Compound; Case; Functional; Remark; ⁶⁷Zn quadrupolar coupling constant C_Q [MHz]
amorphous InGaZnO4 (cooled at 3 K/ps); "Zn atom (bonded to 5 O; 3.89 Å from the defect) at an O vacancy (charge +2; the missing O was bonded to 2 In, 1 Ga and 1 Zn; nearest metals Zn at 2.0 Å, In at 2.4 Å, Ga at 2.6 Å, In at 2.8 Å and Zn at 3.2 Å)"; LAK on r2SCAN geometries; "such values missed their lab check; a learned potential made the glass"; -30.2